We ran SG4 on the (010) surface of HfSb2 (Pnnm) (11.2 Å film) and found that its calculated band gap is 0.0 eV.
When Rb on the Ba site (Rb_Ba) (site 2 of 2) in BTO (C222_1, no. 20) (1 in every 6 substituted) is calculated with r2SCAN, the energy of substitution is 4.8 eV.